First-principles data

With HSE06 hybrid DFT, we obtain for Ba2CaPd3O6 (barium calcium palladium oxide) [Fmmm] a calculated smallest valence-to-conduction band separation at the same k-point of 3.15 eV and a calculated band gap in the presence of spin-orbit coupling of 3.05 eV.

With r2SCAN meta-GGA, we obtain for Ca3C3Se [P1] a ΔE(VB1–VB2) of 0.75 eV.